Calculated properties

rhombohedral AlRu$_{8}$Ti$_{3}$ (R3m) by SevenNet-0 (machine-learned potential) => volume 15.4 Å³/atom